Calculated properties

B3LYP-D4/C-PCM with no outer waters gives aqueous [AsO(C2H3O2)(OH)]⁻ (trigonal pyramidal, singlet, ligand bound by 1 carboxyl O; ligand, in any protonation state: acetate) a bond distance d(O–H) for the H with the most positive atomic charge of 0.974 Å, a zero point energy EZP of 172.6 kJ/mol and an As coordination number of 3.
PBEsol predicts that the band of the symmetric C-H stretch of CH3 bonded to Si (3 modes per cell) at the reacting site before the step O-SiMe3* + AlMe3 → O-AlMe2* + SiMe4 (earlier: SiMe3(NMe2) binds at O-H and loses NMe2 as HNMe2) on hydroxylated α-Al2O3(0001), with 15.3 bridging OH per nm² (1.4 nm² cell) (remark: not checked against measurements; rough, from few k-points) has an in-plane infrared intensity Ix + Iy per cell of 25 km/mol.
r2SCAN ΔSCF on r2SCAN+rVV10 geometries gives a surface Hf atom (bonded to 4 F and 4 O; 2.2 Å below the adsorbate-free surface's top heavy atom) beside intact adsorbed trisilylamine on fluorinated monoclinic HfO2(-111), with 18.3 F per nm² (coverage 0.76 per nm²) (remark: its lab check passed, but had no case like this; the surface is metastable, as it has a lower form; its calibration, in a metal, may not carry over; a bond of the surface opens; less sure for a transition metal in a compound) a binding energy Eb of the hafnium 4f7/2 level with respect to the vacuum level of the surface without adsorbates (calibrated to one measured line) of 24.80 eV.
HSE06 gives the point defect Cu_Ge in rutile GeO₂ (#136) (charge +1, spin 2, about C2v symmetry, nucleus: O with 2 Ge at 1.86 Å and 1 Cu at 1.94 Å, 1.94 Å from the atom with the most spin, mean of 2 alike) an isotropic hyperfine parameter a for ¹⁷O of -20.4 MHz, a ¹⁷O dipolar hyperfine coupling T (A∥ = a_iso + 2T) of -5.70 MHz, an electric quadrupole interaction constant eQV_zz/h of O-17 of 8.30 MHz, an asymmetry parameter of the electric-field-gradient (EFG) tensor of 0.10, a site spin magnetisation (Voronoi-cell integration) of 0.153 electrons and a s-projected spin magnetization within the atom's PAW sphere of 0.011 electrons.
r2SCAN+rVV10 predicts that the etch step (*Ge)(*GeH)(*Si)SiH + Cl2(g) → (*Ge)(*GeH)SiHCl + *SiCl (Cl2 breaking the Si-Si back bond) on H/Si₀.₅Ge₀.₅(100)-(2×1) at a coverage of one H on each dimer atom (target Si bound before the step to H at 1.49 Å, another Si at 2.36 Å and two Ge neighbours at 2.40 and 2.45 Å, 2.36 Å bond severed, in-plane cell area 1.22 nm²) (remark: one random arrangement of the alloy) has a Δμ per cell along the outward normal (final minus initial surface, any gaseous product removed) of -0.22 e Å.
r2SCAN+rVV10 gives the band of the antisymmetric Pt-C stretch of CH bonded to two C and Pt (mixed with the skeletal bend at CH bonded to two C and Pt; one mode per cell) at the reacting site after the step Pt(MeCp)Me3 → C9H15Pt* + H* (Pt(MeCp)Me3 dissociates at a C-H bond of the ring's methyl) on Ir(111) with 0.25 ML of O in fcc hollows, (2×2) (1.0 nm² per periodic cell) (remark: the product may have lower forms) an avg. bond length (stretching bonds) of 2.346 Å, an axial component of the bond's Cartesian interatomic force constant of 2.7 eV/Å² and a contribution of the assigned motion to the band of 30 %.
HISS gives interstitial O in amorphous In-Ga-Zn-O with an In:Ga:Zn atomic ratio of 2:1:3 (at a site where it rests at charge 0 as a peroxide ion, with O bonded to Zn at 1.95 Å, Zn at 2.13 Å, In at 2.24 Å, and O bonded to Zn at 2.02 Å, Ga at 2.16 Å, Zn at 2.47 Å) (remark: a learned potential made the glass; not checked against measurements, and a related check on crystals missed; a single hole may be bound too weakly; one site in one model; a lower form of another sort isn't counted) an Ec − ε(0/−) of 0.42 eV, an Ec − ε(−/2−) of 2.04 eV and an ε(−/2−) − Ev of 1.08 eV.
HSE06 on r2SCAN geometries gives an O atom (bonded to 2 In and 2 Ga; 3.97 Å from the defect) at an O vacancy holding one H (charge -1; as H on metal; the missing O was bonded to 2 In and 2 Zn; nearest metals In at 1.7 Å, Zn at 1.9 Å, In at 2.1 Å, Zn at 2.4 Å and Ga at 3.4 Å) in amorphous InGaZnO4 (cooled at 3 K/ps) (remark: such values missed their lab check; a learned potential made the glass; it may ionize in a larger cell; metals trap two of the electrons, and in HSE06 such forms are almost never as stable as charge +1) a ¹⁷O QCC (C_Q) of -2.64 MHz.
LAK on r2SCAN geometries gives an In atom (with a share of the trapped electrons; neighbours O at 2.18, 2.25, 2.25, 2.37 and 2.42 Å; nearest metal Ga at 2.65 Å; 5.7 Å from the defect) at interstitial H (charge -1; as a hydroxyl; nearest metals Ga at 2.3 Å, Ga at 2.4 Å, In at 2.7 Å, In at 2.8 Å and In at 3.0 Å) in amorphous InGaZnO_x (In/Ga/Zn molar ratio 2/3/1) (remark: such values missed their lab check, which had only other elements; a learned potential made the glass; metals trap two of the electrons, and in HSE06 such forms are almost never as stable as charge +1; includes a lasting rearrangement of the glass) a quadrupole coupling constant C_Q of ¹¹⁵In of -234 MHz and an EFG tensor asymmetry of 0.42.
LAK with a full core hole on r2SCAN geometries predicts that an O atom (neighbours In at 2.09 Å (which has 6 O), In at 2.10 Å (5 O), In at 2.11 Å (6 O)) in amorphous In-Ga-Zn oxide (In:Ga:Zn = 4:1:1) (defect-free, quenched sample 5, 1 eV broadening, energy scale calibrated to ZnO's measured peak) (remark: such values missed their lab check; a learned potential made the glass) has an O K-edge absorption threshold (taken at a cross-section of 0.25 Mb) of 531.35 eV, an O K-edge XAS intensity-weighted average energy (IWAE, 528–548 eV) of 538.07 eV, an O K-edge XANES peak energy (peak 1 of 2) of 533.1 eV and an energy of the 2nd of 2 maxima in the oxygen K-edge X-ray absorption spectrum of 537.8 eV.
DLPNO-CCSD(T)/CBS//B3LYP-D4 plus ωB97M-V/SMD solvation predicts that Ga–As oxidation by H₂O₂(aq) in GaAs modeled as the Ga(OH)₂(H₂O)-AsH₂ cluster (stepwise oxidative pathway, 1 M etchant, 3 added explicit waters) (remark: this method missed its lab check; includes the metal's uptake of water; the metal may hold too few waters) has a Gibbs energy of the first transition state relative to the separated reactants (Ga-O forms, Ga-O breaks and 3 H transfers, 25 °C) of 57.0 kJ/mol, an intermediate free energy referenced to the free reactants (bond not yet broken, entering group other than water bonded to the metal, 25 °C) of 10.4 kJ/mol and a Gibbs energy of the second transition state relative to the separated reactants (Ga-O forms, As-O forms, Ga-As breaks and O-O breaks, 25 °C) of 107.8 kJ/mol.
HSE06-D3(BJ)//r2SCAN+rVV10 predicts that a neutral P atom on Sb's site in clean AlSb (110) facet (in-plane supercell area 1.61 nm²) (remark: r2SCAN+rVV10 missed its lab check) has a segregation energy from the sixth atomic layer to the top atomic layer, negative if favourable of 0.10 eV, a ΔE_seg(L6→L2), negative for favourable segregation of -0.11 eV, an E_seg(6→3), negative = favourable of 0.06 eV and a segregation energy from layer 6 to layer 4, negative if favorable of -0.01 eV.
RPBE//r2SCAN+rVV10 gives the reaction Mn(CNCH3)2* + 2 Cl* → Mn vacancy + MnCl2(CNCH3)2(g) at a top Mn atom (originally bonded to 5 Cl) on (10-14) surface of MnCl₂ (1.58 nm² slab cell) (remark: not checked against measurements; a state may be metastable) a desorption energy (E_des) of the etch product of 0.17 eV.
RPBE on rescaled r2SCAN geometries gives a free-standing (001) slab, 1.17 nm thick, of TaAs (#109) (8-atomic-layer asymmetric slab, ordered N adsorption on the Ta-terminated top side at 8.4 × 10¹⁴ atoms/cm², 300 K, conduction along the low-conductance in-plane <100> axis) (remark: not checked against measurements) a ballistic-limit G/W (chemical potential shift Δμ = -0.2 eV) of 6.64 G₀/nm, a ballistic-limit G/W (chemical potential shift Δμ = -0.1 eV) of 6.95 G₀/nm, a ballistic-limit G/W (chemical potential shift Δμ = +0.1 eV) of 3.59 G₀/nm and a ballistic-limit G/W (chemical potential shift Δμ = +0.2 eV) of 2.72 G₀/nm.
r2SCAN on HSE06 geometries gives B on C's site next to Mg on Si's site in 4H-SiC (P63mc) (4H polytype, charge 0, spin 1/2, on the hexagonal site of Si and the quasi-cubic site of C, about C1 symmetry, nucleus: B with 3 Si at 1.93 Å and 1 Mg at 2.29 Å, part of the defect, 3.6 Å from the atom with the most spin) (remark: this charge is never the stable one; in a test radical the isotropic part was over 25% off the all-electron value) an isotropic ¹¹B hyperfine coupling constant of -0.25 MHz and an axial part b of the boron-11 hyperfine tensor (where A∥ = a + 2b) of 3.01 MHz.
HSE06 predicts that Br on O's site in tetragonal PbTiO3 (P4mm) (on the 1b site with 1 Ti neighbours at a mean 1.76 Å) (remark: the host's gap is unsure; this method missed its lab check) has an ε(+/0) − Ev of 2.40 eV and an Ec − ε(+/0) of 0.71 eV.